DFT results

## tetragonal lead(II) titanate in #99, point defect Fe$_\text{Pb}$
HSE results
remark: this method missed its lab check on levels
zero phonon line (electron capture at charge +1): 1.76 eV
relaxation energy (electron capture at charge +1): 1.52 eV
mean phonon energy (electron capture at charge +1): 74 meV
lower bound on the Huang Rhys factor (electron capture at charge +1): 20.5
classical barrier to nonradiative capture (electron capture at charge +1): 0.01 eV

## silicon carbodiimide nitride (Si$_{2}$CN$_{4}$) in #41, point defect Sc$_\text{C}$
HSE results
remark: not checked against measurements
zero phonon line (electron capture at charge 0): 3.11 eV
relaxation energy (electron capture at charge 0): 1.15 eV
emission peak if radiative (electron capture at charge 0): 1.95 eV
emission width at 300 K (electron capture at charge 0): 0.73 eV

## magnesium aluminium oxide spinel, point defect Pb$_\text{Mg}$
DD-RSH-CAM results
zero phonon line (hole capture at charge 0): 4.72 eV
relaxation energy (hole capture at charge 0): 1.15 eV
mean phonon energy (hole capture at charge 0): 87 meV
lower bound on the Huang Rhys factor (hole capture at charge 0): 13.3
classical barrier to nonradiative capture (hole capture at charge 0): 2.76 eV
emission peak if radiative (hole capture at charge 0): 3.57 eV

## HfZrO4 in P-1, Ag on Hf's site, an ordered alloy
HSE results
zero phonon line (hole capture at charge -3): 2.88 eV
relaxation energy (hole capture at charge -3): 1.09 eV
mean phonon energy (hole capture at charge -3): 58 meV
lower bound on the Huang Rhys factor (hole capture at charge -3): 18.8
classical barrier to nonradiative capture (hole capture at charge -3): 0.74 eV
emission peak if radiative (hole capture at charge -3): 1.80 eV

## Zn$_{7}$MgSe$_{8}$ in #216, point defect Re$_\text{Mg}$, alloy with ordered site occupancies
DD-RSH-CAM results
zero phonon line (electron capture at charge +2): 2.38 eV
relaxation energy (electron capture at charge +2): 0.24 eV
mean phonon energy (electron capture at charge +2): 26 meV
lower bound on the Huang Rhys factor (electron capture at charge +2): 9.4
classical barrier to nonradiative capture (electron capture at charge +2): 4.69 eV
emission peak if radiative (electron capture at charge +2): 2.14 eV

## MgZnO2 in Pmc21, Ce on Mg's site, an ordered alloy
DD-RSH-CAM results
remark: not checked against measurements
zero phonon line (hole capture at charge +1): 3.13 eV
relaxation energy (hole capture at charge +1): 1.36 eV
mean phonon energy (hole capture at charge +1): 71 meV
lower bound on the Huang Rhys factor (hole capture at charge +1): 19.3
classical barrier to nonradiative capture (hole capture at charge +1): 0.57 eV
emission peak if radiative (hole capture at charge +1): 1.77 eV

## w-indium mononitride, point defect Pt$_\text{i}$
HSE results
remark: an unsure finite-size correction; a lower state may be missing; this method missed its lab check on levels
zero phonon line (electron capture at charge +2): 0.37 eV
relaxation energy (electron capture at charge +2): 0.85 eV
mean phonon energy (electron capture at charge +2): 54 meV
classical barrier to nonradiative capture (electron capture at charge +2): 0.07 eV

## In3AlAs4 in P-43m, interstitial Pd, an ordered alloy
DD-RSH-CAM results
remark: a lower state may be missing; this method missed its lab check on levels
zero phonon line (electron capture at charge +1): 0.99 eV
relaxation energy (electron capture at charge +1): 0.17 eV
mean phonon energy (electron capture at charge +1): 23 meV
classical barrier to nonradiative capture (electron capture at charge +1): 1.00 eV
emission peak if radiative (electron capture at charge +1): 0.82 eV
emission width at 300 K (electron capture at charge +1): 0.23 eV

## inverse spinel dizinc stannate in #91, point defect W$_\text{Zn}$, lattice site of multiplicity 4 and Wyckoff letter a, bonded to 6 O, bond lengths averaging 2.13 Å
HSE results
remark: a lower state may be missing
zero phonon line (electron capture at charge +4): 1.95 eV
relaxation energy (electron capture at charge +4): 0.90 eV
mean phonon energy (electron capture at charge +4): 74 meV
lower bound on the Huang Rhys factor (electron capture at charge +4): 12.3
classical barrier to nonradiative capture (electron capture at charge +4): 0.30 eV
emission peak if radiative (electron capture at charge +4): 1.04 eV

## BiSbTe$_{3}$ in #10, point defect Si$_\text{i}$, alloy with ordered site occupancies
r2SCAN+rVV10 with HSE06 band edges results
remark: an unsure finite-size correction; a lower state may be missing; this method missed its lab check on levels
zero phonon line (electron capture at charge +3): 0.34 eV

## AlGa$_{3}$P$_{4}$ in #215, point defect Cr$_\text{i}$, alloy with ordered site occupancies
r2SCAN with HSE06 band edges results
remark: a lower state may be missing; a charge may not be stable
zero phonon line (electron capture at charge +2): 2.13 eV
relaxation energy (electron capture at charge +2): 0.13 eV
mean phonon energy (electron capture at charge +2): 40 meV
lower bound on the Huang Rhys factor (electron capture at charge +2): 3.2
classical barrier to nonradiative capture (electron capture at charge +2): 7.85 eV
emission width at 300 K (electron capture at charge +2): 0.21 eV

## monoclinic diarsenic tritelluride, point defect Ni$_\text{As}$, Wyckoff position 4i, 6-fold coordinated by Te, average bond length 2.88 Å
r2SCAN+rVV10 with HSE06 band edges results
remark: a charge may not be stable; this method missed its lab check on levels
zero phonon line (hole capture at charge -1): 0.43 eV
relaxation energy (hole capture at charge -1): 0.23 eV
mean phonon energy (hole capture at charge -1): 10 meV
lower bound on the Huang Rhys factor (hole capture at charge -1): 23.6
classical barrier to nonradiative capture (hole capture at charge -1): 0.05 eV